First-principles data

orthorhombic V3GaC (space group Cmcm)
functional: r2SCAN
longest distance from C to its first shell of neighbours: 2.026 Å

tetragonal CoPt7 (space group I4/mmm), +1.6% (001) biaxial strain
functional: r2SCAN+SOC
calculated band gap: 0.0 eV